## Na2TlPuO6 (space group P21/c)
r2SCAN results
electron DOS mass m<sub>de</sub>: 2.5 m0
effective density of states for electrons at T = 300 K: 9.8e+19 cm^-3
energy separation to the next conduction band of the same spin: 0.01 eV
effective mass of a hole (m*<sub>h</sub>): 2.7 m0
m<sub>h</sub>* (DOS): 3.0 m0
effective density of states for holes at T = 300 K: 1.3e+20 cm^-3